| Compound | Case | Method | Remark | Length of the activated jump [Å] | Largest net atomic displacement in the glass network on barrier crossing [Å] | Single-jump E_a from the less stable side (coarser settings) [eV] | Diffusion barrier of that individual hop from its more stable site, with coarser settings [eV] |
|---|---|---|---|---|---|---|---|
| Y2Si2O7 in non-crystalline form | one Ar atom, at one cell's bottleneck, in a ring of 3 Y, 3 Si and 6 O atoms, centred 1.81 Å from the nearest atom of the undisturbed glass, closest contact Ar to O 2.54 Å | r2SCAN+rVV10 | a learned potential made the glass; bonds of the glass change | 3.3 | 0.8 | 0.09 | 2.62 |
| GeS2 in non-crystalline form | one HF molecule, at the bottleneck of one simulation cell, centered 3.3 Å from the nearest atom of the unperturbed glass, shortest guest–host contact H···S 2.70 Å | r2SCAN+rVV10 | a learned potential made the glass | 1.1 | 0.2 | 0.08 | 0.08 |
| GeSe2 in non-crystalline form | one NH3 molecule, at the bottleneck of one simulation cell, centered 2.15 Å from the nearest atom of the unperturbed glass, shortest guest–host contact H···Se 2.62 Å | r2SCAN+rVV10 | a learned potential made the glass; one of the path's saddles is unconfirmed, so the barrier may be too low; a lower path may be missing | 3.6 | 1.1 | 0.19 | 0.70 |
| Y2O3 in non-crystalline form | one N2 molecule, at one cell's bottleneck, in a ring of 4 Y and 4 O atoms, centred 1.91 Å from the nearest atom of the undisturbed glass, closest contact N to O 2.32 Å | r2SCAN+rVV10 | a learned potential made the glass | 4.4 | 1.4 | 0.99 | 1.71 |
| hydrogenated amorphous silicon carbonitride (SiCN:H) with 21% H (modelled as Si46N32C26H28) | one Ne atom, at one cell's bottleneck, in a ring of 10 Si, 7 C and 3 N atoms, centred 1.83 Å from the nearest atom of the undisturbed glass, closest contact Ne to H 1.97 Å | r2SCAN+rVV10 | the glass is a bond-switching model | 5.0 | 0.1 | 0.33 | 0.34 |
| GeO2 in non-crystalline form | one He atom, at one cell's bottleneck, in a ring of 7 Ge and 7 O atoms, centred 1.95 Å from the nearest atom of the undisturbed glass, closest contact He to O 2.32 Å | r2SCAN+rVV10 | a learned potential made the glass | 4.4 | 0.2 | 0.08 | 0.46 |
| SnO2 in non-crystalline form | one He atom, at one cell's bottleneck, in a ring of 4 Sn and 4 O atoms, centred 1.56 Å from the nearest atom of the undisturbed glass, closest contacts He to O 1.96 Å and He to O 1.98 Å | r2SCAN+rVV10 | a learned potential made the glass | 4.6 | 0.3 | 0.75 | 1.36 |